Calculated properties

Compound  Symmetry  System  Theory  Remark  Lowest zone-centre optic mode frequency (negative when imaginary) [cm-1]
SnSi$_5$  Imm2, No. 44  -  DFT (PBEsol)  -  84.74
GaAg$_2$LuO$_4$  C2/m, No. 12  -  SevenNet-0 (machine-learned potential)  -  61.32
Al$_2$RhLi  Fm$\bar{3}$m, No. 225  (001) in-plane biaxial strain of +2%  DFT (PBE)  -  190.0
ordered MgSn$_{0.5}$Si$_{0.5}$O$_3$  R3, No. 146  -  MACE-MPA-0+D3(BJ) (machine-learned potential)  -  196.0
hexagonal gallium nitride  -  [1$\bar{1}$00] axis strained uniaxially by +1%  PET-OMat-S (machine-learned potential)  -  146.6
MgS (magnesium sulfide)  P6$_3$mc, No. 186  -  DFT (PBE)  -  63.18
SnGaSr  P6$_3$/mmc, No. 194  -  r2SCAN meta-GGA  -  36.21
ScInO$_3$  R3c, No. 161  -  DFT-LDA  -  144.6
BaB$_6$ (barium hexaboride)  Pm$\bar{3}$m, No. 221  (110) in-plane biaxial strain of -3.6%  DFT (PBE)  -  176.7
ordered Ba$_{0.5}$Sr$_{0.5}$NbO$_3$  P4/mmm, No. 123  -  SevenNet-l3i5 (machine-learned potential)  -  62.23
MgPb  P4/mmm  +2.4% biaxial strain in the (001) plane  DFT (PBE)  -  135.7
MoTa$_3$  P4/mmm, No. 123  -2.25% equibiaxial strain in (001), other strain components zero  EAM (force field)  -  80.85
antiperovskite Sc$_3$BPb  -  -  r2SCAN meta-GGA  -  108.4
ordered PbZr$_{0.5}$Ti$_{0.5}$O$_3$  P4/mmm, No. 123  -  DFT (PBE)  -  -237.2
ordered Sn$_{0.5}$Si$_{0.5}$Sb  R3m, No. 160  -  PBE+D3(BJ)  doubtful: differences from other cells or methods may come from unequal k-meshes, smearings or other settings  31.11
ZrSSe  -  isolated sheet, biaxially strained in plane by +0.5%  SevenNet-0 (machine-learned potential)  -  116.7